r2SCAN-D4/SMD//B3LYP-D4 with 12 explicit outer waters gives the aqueous equilibrium [Ce(H2O)8]³⁺ + H2NSO3⁻ ⇌ [Ce(H2NSO3)(H2O)8]²⁺ (ligand, in any protonation state: sulfamate) (remark: the same calculation in ωB97M-V/SMD missed its lab check; the method's mean absolute error on like measurements is 2.9 log units; Ce's f orbital was held fixed, which can move it by several kJ/mol) a log K for binding at 25 °C of 3.1.
ωB97M-V/SMD//B3LYP-D4 with no outer waters gives the complex-formation equilibrium Y(C2O4)(H2O)7⁺ + C2O4²⁻ = Y(C2O4)2(H2O)4⁻ + 3 H2O in aqueous medium (ligand, in any protonation state: oxalate) (remark: this method missed its lab check; the method's mean absolute error on like measurements is 9.3 log units) a log K for binding at 25 °C of 15.4 and a standard Gibbs free energy change for the reaction at 25 °C of -87.9 kJ/mol.
r2SCAN-D4/SMD//B3LYP-D4 with 12 explicit outer waters gives the aqueous equilibrium [Ce(C3H2O4)2(H2O)4]⁻ + C3H2O4²⁻ ⇌ [Ce(C3H2O4)3(H2O)2]³⁻ + 2 H2O (ligand, in any protonation state: malonate) (remark: the same calculation in ωB97M-V/SMD missed its lab check; the method's mean absolute error on like measurements is 2.9 log units; Ce's f orbital was held fixed, which can move it by several kJ/mol) a log K for binding at 25 °C of -1.3.
PBE0-D3(BJ)/SMD//B3LYP-D4 with 12 explicit outer waters predicts that the aqueous equilibrium [Pd(C2H8N2)(H2O)2]²⁺ + C2H8N2 ⇌ [Pd(C2H8N2)2]²⁺ + 2 H2O (ligand, in any protonation state: ethylenediamine) (remark: the same calculation in ωB97M-V/SMD missed its lab check; the method's mean absolute error on like measurements is 3.3 log units; a structure keeps a stray imaginary mode) has a log K for binding at 25 °C of 20.0.
ωB97M-V/C-PCM//B3LYP-D4 with no outer waters predicts that the aqueous complexation reaction [Ru(C3H4N2)(H2O)5]2+ + C3H4N2 = [Ru(C3H4N2)2(H2O)4]2+ + H2O (ligand, in any protonation state: pyrazole) (remark: the same calculation in ωB97M-V/SMD missed its lab check) has a log K for binding at 25 °C of 9.0.
ωB97M-V/SMD//B3LYP-D4 with 12 explicit outer waters predicts that [Ru(C2H8N2)2(H2O)2]³⁺(aq) + C2H8N2(aq) ⇌ [Ru(C2H8N2)3]³⁺(aq) + 2 H2O (ligand, in any protonation state: ethylenediamine) (remark: this method missed its lab check; the method's mean absolute error on like measurements is 2.5 log units; a structure keeps a stray imaginary mode) has a log K for binding at 25 °C of 15.2 and a standard Gibbs free energy change for the reaction at 25 °C of -86.8 kJ/mol.
PBE0-D3(BJ)/SMD//B3LYP-D4 with no outer waters predicts that [Ru(CH2N5)(H2O)5]⁺(aq) + CH2N5⁻(aq) ⇌ [Ru(CH2N5)2(H2O)4](aq) + H2O (ligand, in any protonation state: 5-aminotetrazolate) (remark: the same calculation in ωB97M-V/SMD missed its lab check; the method's mean absolute error on like measurements is 10.0 log units) has a log K for binding at 25 °C of 12.4.
DLPNO-CCSD(T)/CBS//B3LYP-D4 plus ωB97M-V/SMD solvation with no outer waters predicts that the aqueous complexation of the [Cd(C2H4NO2)(H2O)4]⁺ cation by the C2H4NO2⁻ anion to produce [Cd(C2H4NO2)2(H2O)2] + 2 H2O (ligand, in any protonation state: glycinate) (remark: the same calculation in ωB97M-V/SMD missed its lab check; the method's mean absolute error on like measurements is 9.5 log units) has a log K for binding at 25 °C of 10.8.
ωB97M-V/C-PCM//B3LYP-D4 with no outer waters predicts that the aqueous equilibrium [Ce(C2O4)(H2O)7]⁺ + C2O4²⁻ ⇌ [Ce(C2O4)2(H2O)4]⁻ + 3 H2O (ligand, in any protonation state: oxalate) (remark: the same calculation in ωB97M-V/SMD missed its lab check) has a log K for binding at 25 °C of 15.7.
PBE0-D3(BJ)/SMD//B3LYP-D4 with no outer waters gives the aqueous complexation of the [Fe(C2H4NO2)2(H2O)2]⁺ cation by the C2H4NO2⁻ anion to produce [Fe(C2H4NO2)3] + 2 H2O (ligand, in any protonation state: glycinate) (remark: the same calculation in ωB97M-V/SMD missed its lab check; the method's mean absolute error on like measurements is 10.0 log units) a log K for binding at 25 °C of 16.9.
PBE0-D3(BJ)/SMD//B3LYP-D4 with no outer waters predicts that [Ce(H2O)8]³⁺ + H2PO2⁻ ⇌ [Ce(H2PO2)(H2O)7]²⁺ + H2O in water (ligand, in any protonation state: hypophosphite) (remark: the same calculation in ωB97M-V/SMD missed its lab check; the method's mean absolute error on like measurements is 10.0 log units) has a log K for binding at 25 °C of 7.5.
r2SCAN-D4/SMD//B3LYP-D4 with 12 explicit outer waters predicts that [Ce(H2O)8]³⁺ + CHO2⁻ ⇌ [Ce(CHO2)(H2O)7]²⁺ + H2O in water (ligand, in any protonation state: formate) (remark: the same calculation in ωB97M-V/SMD missed its lab check; the method's mean absolute error on like measurements is 2.9 log units; Ce's f orbital was held fixed, which can move it by several kJ/mol) has a log K for binding at 25 °C of 2.4.
r2SCAN-D4/SMD//B3LYP-D4 with no outer waters gives [La(SO4)(H2O)8]⁺(aq) + SO4²⁻(aq) ⇌ [La(SO4)2(H2O)7]⁻(aq) + H2O (ligand, in any protonation state: sulfate) (remark: the same calculation in ωB97M-V/SMD missed its lab check; the method's mean absolute error on like measurements is 10.1 log units) a log K for binding at 25 °C of 8.4.
PBE0-D3(BJ)/SMD//B3LYP-D4 with 12 explicit outer waters predicts that the aqueous equilibrium [V(H2O)6]³⁺ + C6H5O7³⁻ ⇌ [V(C6H5O7)(H2O)3] + 3 H2O (ligand, in any protonation state: citrate) (remark: the same calculation in ωB97M-V/SMD missed its lab check; the method's mean absolute error on like measurements is 3.3 log units) has a log K for binding at 25 °C of 17.7.
ωB97M-V/C-PCM//B3LYP-D4 with no outer waters gives the reaction [Ce(H2O)8]³⁺ + H2P2O7²⁻ ⇌ [Ce(H2P2O7)(H2O)7]⁺ + H2O in aqueous solution (ligand, in any protonation state: pyrophosphate) (remark: the same calculation in ωB97M-V/SMD missed its lab check) a log K for binding at 25 °C of 27.5.
ωB97M-V/SMD//B3LYP-D4 with no outer waters gives the ligand exchange [VO(H2O)5]²⁺ + C4H4O6²⁻ ⇄ [VO(C4H4O6)(H2O)3]⁰ + 2 H2O in aqueous medium (ligand, in any protonation state: L-tartrate) (remark: this method missed its lab check; the method's mean absolute error on like measurements is 9.3 log units) a log K for binding at 25 °C of 15.6 and a standard Gibbs free energy change for the reaction at 25 °C of -89.0 kJ/mol.